Calculated properties

CdGa4P4Te (R3m); SOGGA; atomic volume: 22.1 Å^3/atom
PbCd2SeTe2 (Cm), -1.5% uniaxial strain along [010]; LDA; atomic volume: 34.0 Å^3/atom